At the r2SCAN+rVV10 level, the (112) surface of Ag2CuSbSe4 (I-42m) shows a surface formation energy of 0.41 J m-2. According to r²SCAN, the hexagonal LaNi₃Cu₂ (213̄0) surface (P6/mmm) (spin-restricted) has a surface formation energy of 1.74 J m-2. According to r²SCAN, the orthorhombic UNb₂O₇ (010) surface (Cmcm) has a surface formation energy of 0.94 J m-2. According to r2SCAN+rVV10, the orthorhombic Ni₂MnTe₃ (001) surface (Pmmn) has a surface formation energy of 0.24 J m-2. At the r2SCAN+rVV10 level, the (001) surface of PbSi3 (P-4m2) shows a surface formation energy of 0.81 J m-2. At the r²SCAN level, the NiAs-type TiAs (202̄1) surface (P6₃/mmc) shows a surface formation energy of 1.45 J m-2. According to r²SCAN, the (100) surface of TaZn3 (Pm-3m) has a surface formation energy of 2.15 J m-2. At the r2SCAN+rVV10 level, the orthorhombic Tl₃VSe₂S₂ (111) surface (Fmm2) (remark: may be polar) shows a surface formation energy of 0.37 J m-2.